Relaxed structures from a DFT study of Sc on In's site in InAlP2 (P-4m2)

They can include metastable forms and reference structures, such as a clean host or a free molecule. Learned potentials proposed many of the starting structures, and made any amorphous part.

A periodic cell (Al12In11P24Sc), relaxed in r2SCAN with forces of up to 0.12 eV/Å left:
48
Lattice="-4.0164 -8.0328 -5.6938 4.0164 -8.0328 5.6938 -8.0328 4.0164 5.6938" pbc="T T T"
Sc -4.017 -8.035 -5.683
Al -2.004 -10.052 -2.829
Al -6.034 -6.016 -2.832
Al -2.005 -6.016 -2.83
P -2.001 -12.065 -1.552
P -6.03 -8.032 -1.552
P -2.005 -8.034 -1.549
P -6.045 -4.009 -1.544
P -2.017 -4.009 -1.546
In -4.01 -12.05 -0.003
In -4.016 -8.027 -0.003
In -8.056 -4.013 0.005
In -4.028 -4.011 0.004
P 0 -10.051 1.54
P -4.007 -10.039 1.542
P -0.001 -6.015 1.538
P -0.003 -14.053 1.58
P -8.04 -6.024 1.555
P -4.016 -6.021 1.55
P -8.039 -2.001 1.553
P -4.015 -2.004 1.555
P -0.001 -2.016 1.58
Al -6.017 -10.038 2.824
Al -2.004 -10.045 2.841
Al -6.026 -6.024 2.841
Al -2.004 -6.023 2.84
Al -6.028 -2.007 2.842
Al -2.014 -2.018 2.864
P -6.036 -12.049 4.106
P -6.017 -8.036 4.128
P -1.995 -8.034 4.127
P 2.022 -8.039 4.104
P -6.026 -4.017 4.133
P -2.009 -4.026 4.146
P -6.025 0.004 4.129
In -8.021 -8.049 5.686
In -4.004 -8.038 5.679
In 0.018 -8.038 5.681
In -8.028 -4.017 5.694
In -4.02 -4.017 5.691
In -8.032 0.014 5.685
In -4.02 0.007 5.689
P -4.015 -6.032 7.228
P 0.009 -6.029 7.233
P -4.015 -2.001 7.23
Al -6.024 -6.036 8.52
Al -2.002 -6.029 8.516
Al -6.025 -2.008 8.518

A periodic cell (Al12In11P24Sc, charge +2), relaxed in r2SCAN with forces of up to 0.11 eV/Å left:
48
Lattice="-4.0164 -8.0328 -5.6938 4.0164 -8.0328 5.6938 -8.0328 4.0164 5.6938" pbc="T T T"
P -4.054 -9.217 -3.887
P -4.024 -6.843 -3.906
Al -1.995 -9.878 -2.767
Al -6.076 -6.14 -2.763
P -2.103 -4.059 -1.653
P -2.111 -12.017 -1.645
P -5.979 -4.064 -1.585
P -6.13 -8.013 -1.352
P -1.937 -8.012 -1.353
In -4.03 -12.045 0.023
In -7.965 -4.036 -0.002
In -4.026 -4.017 0.032
In -4.031 -8.003 0.059
In -8.117 -8.003 0.153
P -3.992 -10.038 1.535
P -0.016 -10.126 1.56
P -8.06 -5.972 1.623
P -4.033 -5.999 1.587
P -0.034 -5.946 1.572
P -8.013 -2.031 1.552
P -4.003 -1.995 1.553
Al -5.983 -10.05 2.795
Al -6.007 -2.024 2.845
Al -2.032 -10.07 2.86
Al -6.028 -5.993 2.872
Al -2.048 -5.997 2.875
Al -9.983 -2.157 2.883
Al -2.083 -1.878 2.957
P -5.861 -12.069 4.023
P 1.858 -8.066 3.963
P -5.973 -8.06 4.115
P -2.017 -8.042 4.114
P -1.976 -3.965 4.117
P -5.971 0.026 4.122
P -6.005 -4.002 4.179
In -8.07 -7.751 5.386
In -8.072 -0.301 5.385
In -3.987 -8.057 5.706
In -0.019 -8.061 5.664
In -3.975 -3.995 5.679
In -7.945 -4.015 5.793
P 0.057 -6.059 7.193
P -3.973 -6.03 7.208
P -4.015 -2.026 7.279
Al -6 -6.074 8.437
Al -1.944 -6.033 8.46
Al -6.039 -1.996 8.483
Sc -4.018 -4.033 10.935

A periodic cell (Al12In11P24Sc, charge -2), relaxed in r2SCAN with forces of up to 0.11 eV/Å left:
48
Lattice="-4.0164 -8.0328 -5.6938 4.0164 -8.0328 5.6938 -8.0328 4.0164 5.6938" pbc="T T T"
Al -1.999 -10.032 -2.807
Al -6.019 -6.006 -2.831
Al -1.996 -5.996 -2.809
P -1.991 -12.067 -1.555
P -6.034 -8.012 -1.539
P -1.994 -8.014 -1.532
P -6.045 -3.99 -1.538
P -2.004 -3.976 -1.54
Sc 0.004 -16.051 0.008
In 0.008 -12.09 0.013
In -4.003 -12.044 -0.007
In -4.014 -8.011 0.001
In 0.01 -8.019 0.017
In -8.099 -3.994 -0.023
In -4.023 -3.985 0.005
In 0 -3.951 0.019
P -4.002 -10.028 1.539
P -0.005 -10.048 1.534
P -8.056 -5.998 1.548
P -0.005 -5.992 1.537
P -8.056 -1.988 1.543
P 0.017 -14.06 1.617
P -4.021 -6.002 1.556
P -4.01 -1.977 1.561
P 0.015 -1.973 1.617
Al -6.032 -10.031 2.803
Al -2.002 -10.033 2.84
Al -6.046 -6.01 2.832
Al -2.004 -6.009 2.839
Al -6.043 -1.985 2.826
Al -2.003 -1.988 2.863
P -6.06 -12.038 4.055
P -6.043 -8.031 4.106
P -1.993 -8.023 4.125
P 2.045 -8.032 4.072
P -6.038 -3.998 4.115
P -2.005 -4.011 4.138
P -6.048 0.027 4.112
In -4.022 -8.033 5.654
In 0.051 -8.022 5.658
In -4.027 -4.004 5.672
In -4.043 0.031 5.679
P -4.025 -6.025 7.202
P 0.024 -6.024 7.234
P -4.028 -1.987 7.21
Al -6.02 -6.022 8.51
Al -2.011 -6.014 8.489
Al -6.023 -2.003 8.516

A periodic cell (Al12In11P24Sc, charge -1, atomic moments summing to 0.3 μB), relaxed in r2SCAN with forces of up to 0.11 eV/Å left:
48
Lattice="-4.0164 -8.0328 -5.6938 4.0164 -8.0328 5.6938 -8.0328 4.0164 5.6938" pbc="T T T"
Sc -4.016 -8.033 -5.677
Al -2.003 -10.048 -2.817
Al -6.024 -6.018 -2.83
Al -2.002 -6.014 -2.819
P -1.993 -12.074 -1.552
P -6.032 -8.03 -1.543
P -1.998 -8.03 -1.539
P -6.045 -4.007 -1.539
P -2.007 -3.999 -1.542
In -4.014 -8.028 0
In 0.008 -8.034 0.011
In -8.078 -4.01 -0.008
In -4.023 -4.007 0.003
In 0.002 -3.982 0.006
P -0.003 -10.058 1.539
P -4.004 -10.042 1.54
P -0.002 -6.01 1.539
P 0.008 -14.058 1.605
P -8.047 -6.017 1.554
P -4.018 -6.019 1.555
P -8.047 -2.003 1.551
P -4.011 -1.998 1.558
P 0.009 -2.006 1.603
Al -6.024 -10.047 2.815
Al -2.004 -10.047 2.84
Al -6.034 -6.025 2.839
Al -2.004 -6.025 2.841
Al -6.032 -2.004 2.835
Al -2.005 -2.011 2.864
P -6.047 -12.052 4.084
P -6.029 -8.044 4.118
P -1.995 -8.037 4.129
P 2.033 -8.043 4.088
P -6.03 -4.015 4.128
P -2.007 -4.027 4.143
P -6.034 0.009 4.122
In -8.023 -8.069 5.698
In -4.013 -8.043 5.67
In 0.037 -8.038 5.669
In -4.022 -4.019 5.685
In 0.012 -4.024 5.689
In -4.03 0.012 5.687
P -4.019 -6.037 7.218
P 0.018 -6.035 7.235
P -4.021 -2.001 7.222
Al -6.022 -6.033 8.518
Al -2.006 -6.025 8.505
Al -6.023 -2.017 8.52

A periodic cell (Al24In23P48Sc), relaxed in r2SCAN:
96
Lattice="0 8.0328 11.3876 8.0328 -12.0491 0 8.0328 12.0491 0" pbc="T T T"
In 8.034 -8.05 0.003
In 4.014 -4.017 0.001
In 8.035 -4.021 0.002
In 12.055 -4.017 0.001
In 8.034 0 0.003
In 4.017 4.014 0
In 12.055 4.013 0
In 8.035 8.045 0.005
Sc 8.03 12.048 0.015
P 8.035 -6.034 1.549
P 12.052 -2.008 1.549
P 4.012 2.003 1.55
P 8.032 2.01 1.549
P 8.035 6.026 1.548
P 12.049 6.021 1.55
P 8.04 -10.054 1.573
P 4.011 -2.007 1.551
P 8.032 -2.011 1.551
P 12.055 2.006 1.552
P 4.018 6.021 1.55
P 8.032 10.052 1.572
Al 6.024 -6.031 2.847
Al 10.042 -6.029 2.849
Al 6.021 -2.008 2.845
Al 10.042 -2.008 2.845
Al 6.022 2.007 2.844
Al 10.041 2.005 2.842
Al 6.026 6.029 2.847
Al 10.041 6.026 2.849
Al 2.012 2.013 2.864
Al 14.059 2.011 2.855
Al 6.022 10.032 2.857
Al 10.041 10.035 2.861
P 6.028 -4.019 4.136
P 10.044 -4.018 4.138
P 6.022 0 4.141
P 10.047 -0.001 4.141
P 14.061 -0.003 4.144
P 6.034 4.017 4.135
P 10.036 4.013 4.136
P 14.047 4.014 4.149
P 2.009 -0.001 4.152
P 2.023 4.018 4.154
P 6.014 8.029 4.154
P 10.053 8.029 4.153
In 8.035 -4.018 5.688
In 4.016 0.003 5.697
In 8.034 0.003 5.687
In 12.054 0.006 5.693
In 0.001 4.014 5.687
In 4.032 4.016 5.695
In 8.034 4.019 5.698
In 12.039 4.016 5.693
In 4.009 8.023 5.704
In 8.034 8.028 5.694
In 12.06 8.025 5.699
In 8.032 12.046 5.704
P 8.034 -6.03 7.235
P 8.034 -2.005 7.232
P 4.019 2.01 7.247
P 8.035 2.008 7.244
P 12.048 2.011 7.246
P 4.013 6.013 7.25
P 12.049 6.017 7.244
P 4.016 10.046 7.235
P 8.034 10.032 7.249
P 12.053 10.04 7.236
P 8.032 14.06 7.245
P 8.032 6.026 7.253
Al 6.025 -2.012 8.529
Al 10.043 -2.009 8.529
Al 6.027 2.005 8.543
Al 10.041 2.006 8.544
Al 2.006 6.024 8.537
Al 6.02 6.022 8.545
Al 10.043 6.024 8.544
Al 14.057 6.024 8.531
Al 6.019 10.039 8.538
Al 10.047 10.038 8.538
Al 6.024 14.057 8.543
Al 10.041 14.056 8.541
P 6.028 -0.007 9.832
P 10.042 -0.006 9.835
P 2.007 4.016 9.835
P 6.025 4.013 9.839
P 10.045 4.015 9.838
P 14.063 4.02 9.834
P 1.98 8.035 9.82
P 6.023 8.033 9.838
P 10.048 8.034 9.84
P 14.086 8.031 9.818
P 6.026 12.046 9.835
P 10.047 12.046 9.834
In 4 8.031 11.378
In 12.069 8.033 11.381
In 8.037 12.051 11.385

A periodic cell (Al24In23P48Sc, charge -1, atomic moments summing to 0.3 μB), relaxed in r2SCAN:
96
Lattice="0 8.0328 11.3876 8.0328 -12.0491 0 8.0328 12.0491 0" pbc="T T T"
In 8.058 -8.049 0.026
In 4.018 -4.013 0.004
In 8.031 -4.014 0.013
In 12.056 -4.012 0.003
In 8.042 0.006 0.004
In 12.088 0.005 0
Sc 16.025 -0.026 -0.001
In 4.018 4.014 0.001
In 8.032 4.022 0.001
In 12.058 4.015 -0.001
In 8.054 8.045 0.023
P 4.013 6.022 1.548
P 12.042 6.023 1.548
P 8.038 -10.068 1.557
P 8.023 -6.018 1.563
P 4.007 -2.003 1.552
P 8.03 -2.004 1.554
P 12.053 -2.006 1.554
P 4.012 2.009 1.553
P 8.032 2.015 1.553
P 12.059 2.01 1.557
P 8.025 6.017 1.556
P 8.027 10.047 1.589
Al 10.039 -6.025 2.847
Al 6.018 -2.011 2.845
Al 10.043 -2.007 2.845
Al 6.021 2.013 2.846
Al 10.046 2.007 2.841
Al 6.02 6.018 2.848
Al 10.037 6.022 2.847
Al 6.014 -6.019 2.85
Al 1.999 2.017 2.85
Al 14.078 2.01 2.851
Al 6.025 10.036 2.862
Al 10.036 10.03 2.863
P 6.021 -4.016 4.142
P 10.048 -4.017 4.138
P 2.01 0.001 4.146
P 6.03 0 4.138
P 10.048 0.001 4.139
P 14.058 -0.002 4.144
P 2.017 4.018 4.147
P 6.024 4.014 4.147
P 10.04 4.01 4.139
P 14.056 4.02 4.146
P 6.023 8.02 4.153
P 10.05 8.021 4.153
In 8.035 -4.011 5.688
In 4.018 0.004 5.691
In 8.041 0.003 5.691
In 12.058 0.007 5.699
In 0.006 4.017 5.695
In 4.021 4.015 5.707
In 8.036 4.019 5.699
In 12.048 4.018 5.691
In 4.017 8.029 5.704
In 8.037 8.03 5.701
In 12.057 8.034 5.71
In 8.032 12.05 5.699
P 8.028 -6.024 7.237
P 8.033 -2.005 7.236
P 8.031 2.01 7.248
P 12.047 2.014 7.249
P 12.034 6.015 7.242
P 4.011 10.045 7.242
P 8.032 10.04 7.25
P 12.045 10.052 7.244
P 8.032 14.056 7.247
P 4.019 2.001 7.251
P 4.012 6.019 7.252
P 8.03 6.021 7.254
Al 6.025 -2.004 8.53
Al 10.038 -2.011 8.541
Al 6.026 2.004 8.55
Al 10.041 2.007 8.544
Al 2.005 6.029 8.539
Al 6.021 6.022 8.546
Al 14.046 6.014 8.523
Al 6.019 10.038 8.538
Al 10.043 10.037 8.544
Al 6.026 14.058 8.545
Al 10.04 14.059 8.543
Al 10.038 6.026 8.551
P 6.043 -0.005 9.845
P 10.045 -0.003 9.83
P 2.011 4.016 9.831
P 6.03 4.014 9.839
P 10.04 4.014 9.843
P 14.071 4.015 9.843
P 1.984 8.038 9.826
P 6.027 8.03 9.839
P 10.057 8.032 9.845
P 14.061 8.024 9.777
P 6.027 12.045 9.832
P 10.044 12.047 9.837
In 3.998 8.04 11.378

A periodic cell (Al12In11P24Sc), relaxed in HSE06:
48
Lattice="-4.0164 -8.0328 -5.6938 4.0164 -8.0328 5.6938 -8.0328 4.0164 5.6938" pbc="T T T"
Sc -4.019 -8.034 -5.684
Al -2.003 -10.053 -2.838
Al -6.029 -6.017 -2.837
Al -2.007 -6.015 -2.834
P -2.003 -8.036 -1.555
P -2 -12.063 -1.548
P -6.026 -8.031 -1.549
P -6.042 -4.012 -1.538
P -2.006 -4.007 -1.544
In -4.01 -8.025 -0.007
In -0.001 -8.036 0.004
In -8.062 -4.009 -0.002
In -4.02 -4.015 -0.002
In -0.001 -3.99 0
P -0.002 -10.059 1.533
P -4.013 -10.035 1.534
P -8.035 -6.021 1.543
P -4.016 -6.022 1.547
P 0 -6.012 1.532
P -8.039 -2.001 1.547
P -4.017 -2.006 1.543
P 0 -14.073 1.57
P 0.001 -1.992 1.57
Al -6.018 -10.043 2.832
Al -2.008 -10.046 2.841
Al -6.026 -6.024 2.845
Al -2.003 -6.022 2.843
Al -6.027 -2.005 2.843
Al -2.012 -2.014 2.855
P -6.055 -12.05 4.122
P -6.024 -8.038 4.136
P -1.994 -8.036 4.136
P 2.04 -8.037 4.114
P -6.031 -4.014 4.141
P -2.011 -4.019 4.149
P -6.031 0.006 4.139
In -8.028 -8.062 5.691
In -4.008 -8.034 5.68
In 0.029 -8.038 5.676
In -4.021 -4.022 5.691
In 0.006 -4.019 5.691
In -4.02 0.003 5.689
P -4.016 -6.031 7.233
P 0.008 -6.034 7.229
P -4.014 -2.008 7.229
Al -6.028 -6.031 8.524
Al -2.001 -6.025 8.524
Al -6.025 -2.009 8.523

A periodic cell (Al12In11P24Sc, charge -1, net moment 1 μB), relaxed in HSE06:
48
Lattice="-4.0164 -8.0328 -5.6938 4.0164 -8.0328 5.6938 -8.0328 4.0164 5.6938" pbc="T T T"
Sc -4.017 -8.032 -5.678
Al -2.003 -10.048 -2.826
Al -6.02 -6.018 -2.839
Al -2.004 -6.013 -2.826
P -1.993 -12.071 -1.548
P -6.026 -8.029 -1.545
P -2 -8.03 -1.544
P -6.044 -4.01 -1.532
P -1.998 -4 -1.539
In 0.004 -12.098 0.009
In -4.011 -8.028 -0.004
In 0 -8.035 0.013
In -8.087 -4.007 -0.017
In -4.015 -4.008 -0.003
In -0.001 -3.969 0.015
P -0.004 -10.064 1.53
P -4.008 -10.039 1.536
P -8.042 -6.015 1.541
P -4.017 -6.019 1.547
P 0 -6.007 1.531
P -8.044 -2.005 1.543
P -4.013 -2 1.547
P 0.01 -14.078 1.593
P 0.011 -1.984 1.595
Al -6.025 -10.049 2.827
Al -2.005 -10.047 2.843
Al -6.033 -6.025 2.84
Al -2.002 -6.025 2.843
Al -6.031 -2.001 2.837
Al -2.003 -2.009 2.854
P -6.065 -12.053 4.094
P -6.034 -8.041 4.13
P -1.995 -8.037 4.141
P 2.049 -8.042 4.098
P -6.036 -4.013 4.134
P -2.009 -4.023 4.147
P -6.037 0.009 4.137
In -4.016 -8.037 5.675
In 0.048 -8.038 5.664
In -4.024 -4.023 5.683
In 0.011 -4.024 5.689
In -4.024 0.005 5.688
P -4.021 -6.032 7.224
P 0.014 -6.041 7.229
P -4.02 -2.011 7.223
Al -6.026 -6.028 8.525
Al -2.006 -6.024 8.514
Al -6.023 -2.019 8.527

A periodic cell (Al12In11P24Sc, charge +2), relaxed in HSE06 with forces of up to 0.10 eV/Å left:
48
Lattice="-4.0164 -8.0328 -5.6938 4.0164 -8.0328 5.6938 -8.0328 4.0164 5.6938" pbc="T T T"
P -4.054 -9.205 -3.883
P -4.028 -6.852 -3.903
Al -1.999 -9.875 -2.771
Al -6.075 -6.139 -2.762
P -2.115 -4.065 -1.654
P -2.127 -12.013 -1.641
P -5.973 -4.063 -1.578
P -6.137 -8.015 -1.352
P -1.924 -8.011 -1.352
In -4.034 -12.043 0.036
In -4.029 -8 0.045
In -7.974 -4.032 -0.011
In -4.024 -4.02 0.034
In -8.116 -8.007 0.161
P -3.995 -10.023 1.531
P -8.015 -2.036 1.545
P -4.002 -1.997 1.547
P -0.01 -10.137 1.562
P -8.061 -5.963 1.616
P -4.034 -6.006 1.578
P -0.029 -5.935 1.574
Al -5.986 -10.055 2.798
Al -6.005 -2.022 2.841
Al -2.033 -10.069 2.86
Al -6.026 -5.994 2.869
Al -2.05 -5.996 2.875
Al -9.989 -2.161 2.876
Al -2.082 -1.878 2.953
P -5.889 -12.072 4.034
P 1.874 -8.064 3.977
P -5.961 -8.061 4.119
P -2.016 -8.041 4.121
P -1.964 -3.963 4.12
P -5.961 0.027 4.127
P -6.014 -4.001 4.18
In -8.072 -7.739 5.37
In -8.073 -0.31 5.369
In -3.983 -8.053 5.712
In -0.014 -8.064 5.665
In -3.974 -4.001 5.667
In -7.941 -4.014 5.809
P 0.056 -6.068 7.192
P -3.974 -6.02 7.202
P -4.012 -2.043 7.269
Al -5.994 -6.072 8.445
Al -1.948 -6.033 8.459
Al -6.031 -1.997 8.486
Sc -4.022 -4.03 10.953

A periodic cell (Al12In11P24Sc, charge -2), relaxed in HSE06:
48
Lattice="-4.0164 -8.0328 -5.6938 4.0164 -8.0328 5.6938 -8.0328 4.0164 5.6938" pbc="T T T"
Sc -4.014 -8.017 -5.682
Al -1.999 -10.03 -2.82
Al -6.019 -6.006 -2.841
Al -1.999 -5.996 -2.824
P -1.991 -12.059 -1.548
P -6.028 -8.012 -1.544
P -1.999 -8.012 -1.54
P -6.048 -3.993 -1.532
P -1.998 -3.982 -1.537
In 0.004 -12.095 0.013
In -4.007 -12.045 -0.008
In -4.012 -8.013 -0.002
In 0.002 -8.02 0.014
In -8.105 -3.993 -0.029
In -4.019 -3.988 -0.003
In -0.002 -3.941 0.021
P -0.005 -10.054 1.527
P -4.008 -10.026 1.535
P -8.049 -5.997 1.536
P -4.017 -6.002 1.549
P 0 -5.989 1.528
P -8.05 -1.991 1.534
P -4.012 -1.978 1.548
P 0.015 -14.074 1.602
P 0.018 -1.956 1.603
Al -6.034 -10.036 2.816
Al -2.004 -10.032 2.841
Al -6.041 -6.008 2.834
Al -2.002 -6.012 2.841
Al -6.039 -1.982 2.828
Al -2 -1.987 2.85
P -6.079 -12.04 4.073
P -6.044 -8.027 4.117
P -1.995 -8.024 4.141
P 2.063 -8.03 4.085
P -6.041 -3.995 4.124
P -2.01 -4.009 4.14
P -6.047 0.026 4.128
In -4.025 -8.025 5.662
In 0.061 -8.022 5.654
In -4.027 -4.008 5.674
In -4.034 0.024 5.681
P -4.027 -6.019 7.211
P 0.017 -6.029 7.226
P -4.027 -1.995 7.213
Al -6.024 -6.018 8.521
Al -2.011 -6.011 8.502
Al -6.022 -2.005 8.526

A periodic cell (Al12In11P24Sc), relaxed in DD-RSH-CAM with forces of up to 0.13 eV/Å left:
48
Lattice="-4.0164 -8.0328 -5.6938 4.0164 -8.0328 5.6938 -8.0328 4.0164 5.6938" pbc="T T T"
Sc -4.019 -8.034 -5.685
Al -2.004 -10.053 -2.839
Al -6.029 -6.018 -2.838
Al -2.008 -6.015 -2.835
P -2 -12.062 -1.554
P -6.026 -8.031 -1.555
P -2.003 -8.036 -1.562
P -6.043 -4.013 -1.544
P -2.006 -4.008 -1.55
In -4.01 -8.025 -0.007
In -0.002 -8.036 0.004
In -8.064 -4.009 -0.003
In -4.02 -4.015 -0.002
In -0.001 -3.988 0.001
P -0.002 -10.06 1.539
P -4.013 -10.035 1.54
P -8.036 -6.021 1.548
P 0.001 -6.011 1.538
P -4.018 -2.006 1.549
P -0.001 -14.08 1.57
P -4.016 -6.022 1.553
P -8.039 -2.001 1.552
P 0 -1.985 1.57
Al -6.018 -10.044 2.834
Al -2.007 -10.047 2.841
Al -6.026 -6.024 2.845
Al -2.002 -6.022 2.843
Al -6.027 -2.005 2.844
Al -2.011 -2.014 2.854
P -6.062 -12.05 4.121
P -6.024 -8.038 4.131
P -1.993 -8.036 4.13
P 2.047 -8.037 4.113
P -6.031 -4.014 4.135
P -2.01 -4.019 4.143
P -6.031 0.006 4.133
In -8.027 -8.063 5.691
In -4.008 -8.034 5.68
In 0.031 -8.038 5.675
In -4.021 -4.022 5.691
In 0.006 -4.019 5.691
In -4.02 0.002 5.689
P -4.016 -6.031 7.24
P 0.007 -6.035 7.235
P -4.014 -2.008 7.236
Al -6.028 -6.031 8.526
Al -2.001 -6.024 8.526
Al -6.025 -2.01 8.525

A periodic cell (Al12In11P24Sc, charge -1, net moment 1 μB), relaxed in DD-RSH-CAM with forces of up to 0.11 eV/Å left:
48
Lattice="-4.0164 -8.0328 -5.6938 4.0164 -8.0328 5.6938 -8.0328 4.0164 5.6938" pbc="T T T"
Sc -4.016 -8.033 -5.68
Al -2.003 -10.048 -2.828
Al -6.02 -6.019 -2.84
Al -2.005 -6.014 -2.828
P -1.994 -12.069 -1.553
P -6.025 -8.029 -1.552
P -2.002 -8.03 -1.551
P -6.045 -4.011 -1.539
P -2.001 -4.002 -1.545
In 0.005 -12.096 0.007
In -4.011 -8.028 -0.002
In 0 -8.035 0.011
In -8.086 -4.008 -0.016
In -4.018 -4.01 -0.002
In -0.001 -3.971 0.013
P -0.002 -10.064 1.537
P -4.01 -10.039 1.544
P -8.043 -6.016 1.546
P 0.001 -6.008 1.538
P -8.044 -2.004 1.548
P 0.009 -14.087 1.589
P -4.017 -6.02 1.554
P -4.013 -2.001 1.552
P 0.01 -1.976 1.591
Al -6.026 -10.049 2.83
Al -2.004 -10.048 2.843
Al -6.033 -6.025 2.841
Al -2.002 -6.025 2.843
Al -6.031 -2.001 2.837
Al -2.003 -2.008 2.853
P -6.073 -12.053 4.097
P -6.031 -8.04 4.125
P -1.992 -8.037 4.134
P 2.057 -8.041 4.101
P -6.036 -4.013 4.128
P -2.008 -4.022 4.14
P -6.037 0.009 4.132
In -4.014 -8.036 5.675
In 0.048 -8.038 5.667
In -4.023 -4.023 5.682
In 0.01 -4.023 5.69
In -4.024 0.004 5.688
P -4.021 -6.031 7.23
P 0.013 -6.039 7.235
P -4.02 -2.011 7.23
Al -6.025 -6.028 8.528
Al -2.006 -6.023 8.517
Al -6.022 -2.018 8.529

A periodic cell (Al12In11P24Sc, charge +2), relaxed in DD-RSH-CAM with forces of up to 0.12 eV/Å left:
48
Lattice="-4.0164 -8.0328 -5.6938 4.0164 -8.0328 5.6938 -8.0328 4.0164 5.6938" pbc="T T T"
P -4.055 -9.207 -3.889
P -4.029 -6.849 -3.909
Al -2.003 -9.875 -2.773
Al -6.072 -6.139 -2.764
P -2.117 -4.065 -1.661
P -2.13 -12.013 -1.647
P -5.971 -4.064 -1.585
P -6.138 -8.015 -1.359
P -1.923 -8.01 -1.359
In -4.033 -12.043 0.037
In -4.028 -8 0.043
In -7.975 -4.033 -0.012
In -4.024 -4.02 0.034
In -8.118 -8.007 0.163
P -3.996 -10.022 1.537
P -0.01 -10.145 1.569
P -8.062 -5.962 1.623
P -4.035 -6.006 1.584
P -0.029 -5.927 1.58
P -8.016 -2.037 1.551
P -4.002 -1.997 1.553
Al -5.986 -10.056 2.8
Al -6.005 -2.021 2.841
Al -2.033 -10.07 2.86
Al -6.027 -5.994 2.87
Al -2.05 -5.995 2.875
Al -9.992 -2.16 2.873
Al -2.079 -1.878 2.951
P -5.893 -12.073 4.031
P 1.878 -8.065 3.972
P -5.961 -8.062 4.116
P -2.015 -8.041 4.115
P -1.961 -3.962 4.112
P -5.96 0.028 4.122
P -6.014 -4 4.174
In -8.074 -7.764 5.381
In -8.075 -0.286 5.38
In -3.983 -8.053 5.713
In -0.012 -8.064 5.664
In -3.972 -4.001 5.665
In -7.94 -4.015 5.815
P 0.057 -6.069 7.198
P -3.973 -6.018 7.207
P -4.012 -2.045 7.276
Al -5.993 -6.073 8.445
Al -1.948 -6.033 8.46
Al -6.03 -1.996 8.487
Sc -4.023 -4.03 10.949

A periodic cell (Al12In11P24Sc, charge -2), relaxed in DD-RSH-CAM with forces of up to 0.11 eV/Å left:
48
Lattice="-4.0164 -8.0328 -5.6938 4.0164 -8.0328 5.6938 -8.0328 4.0164 5.6938" pbc="T T T"
Al -2 -10.029 -2.821
Al -6.018 -6.006 -2.842
Al -2.001 -5.997 -2.825
P -1.992 -12.058 -1.554
P -6.028 -8.012 -1.55
P -2 -8.011 -1.546
P -6.05 -3.994 -1.539
P -2.001 -3.983 -1.543
Sc 0.003 -16.05 0.01
In 0.005 -12.094 0.011
In -4.007 -12.043 -0.008
In -4.013 -8.013 -0.001
In 0.003 -8.02 0.013
In -8.105 -3.993 -0.028
In -4.021 -3.99 -0.002
In -0.003 -3.942 0.018
P -0.003 -10.054 1.534
P -4.009 -10.027 1.543
P -8.05 -5.998 1.541
P 0.001 -5.989 1.534
P -8.05 -1.99 1.539
P 0.014 -14.081 1.598
P -4.018 -6.003 1.555
P -4.012 -1.979 1.553
P 0.017 -1.95 1.599
Al -6.034 -10.036 2.819
Al -2.004 -10.033 2.841
Al -6.041 -6.008 2.834
Al -2.001 -6.012 2.841
Al -6.039 -1.982 2.828
Al -1.999 -1.987 2.85
P -6.086 -12.04 4.075
P -6.041 -8.027 4.113
P -1.991 -8.024 4.135
P 2.069 -8.03 4.088
P -6.04 -3.995 4.118
P -2.009 -4.007 4.134
P -6.047 0.026 4.123
In -4.022 -8.025 5.662
In 0.061 -8.022 5.657
In -4.027 -4.008 5.673
In -4.033 0.024 5.68
P -4.027 -6.019 7.218
P 0.016 -6.027 7.232
P -4.028 -1.996 7.219
Al -6.023 -6.018 8.523
Al -2.012 -6.01 8.504
Al -6.021 -2.005 8.529
